Simulation summary

Compound & Symmetry & System & Method & Remark & Result & expt. \\
\hline
TlNa4Cl5 & Immm & - & PBEsol & - & θ_D from the mean sound velocity 222.0 K & - \\
Pt4PdCo7 & P-1 & - & PBEsol & - & density of electronic states g(E) within roughly 0.4 eV on either side of the Fermi level 1.137 states/eV per atom; spin polarization near E_F -56.00 %; maximum site-projected spin moment 1.785 μB & - \\
C10H18Br2N4S2Sn & P-1 & at 2 GPa & HSE06+D3(BJ) & - & computed bandgap energy 4.52 eV & - \\
Ge4SiC & P3m1 & at 10 GPa & WC & - & density of electronic states g(E) within roughly 0.2 eV on either side of the Fermi level 0.172 states/eV per atom & - \\
Y3Ga2SnGe & Cm & - & PET-OMAD-S (machine-learned potential) & - & ΔH_f -0.78 eV per atom & - \\
tetragonal perovskite KNbO3 & - & +2% equibiaxial strain in (110), other strain components zero & r2SCAN & doubtful & harmonic average of the effective mass of holes over crystal directions 1.541 m0 & - \\
fcc Ti & - & - & PBEsol & - & C44 60.25 GPa; Voigt-Reuss-Hill Poisson ratio ν_VRH 0.350; v_L (polycrystal) 5.885 km s⁻¹; isotropic aggregate V_S 2.827 km s⁻¹; θ_D from the mean sound velocity 371.1 K & Ti (P63/mmc): Poisson's ratio 0.32 (commercially pure), longitudinal speed of sound 6070 m/s (298 K), transverse speed of sound 3182 m/s (293 K); Ti (phase not stated): Debye temperature 420 K (calorimetric, from low-temperature heat capacity) \\
ordered Sr0.5Ca0.5As2O4 & Cm & - & mBJ & - & median of the optical transition energies 9.161 eV & - \\
WC & P4/nmm & - & LDA & - & density of electronic states g(E) within roughly 0.2 eV on either side of the Fermi level 0.487 states/eV per atom; mean Fermi velocity ⟨v_F⟩ 7.021 10⁵ m/s & - \\
TaCu5 & P-62m & - & EAM (force field) & - & mean atomic volume 12.4 Å³ per atom & - \\
BaSi7P10 & P1 & - & PBEsol & - & mean atomic volume 20.1 Å³ per atom & - \\
Ba2MnSeO6 & P4/mmm & on the lattice of Ba2MnTeO6 & PBEsol+DMFT & - & computed bandgap energy 0.00 eV & - \\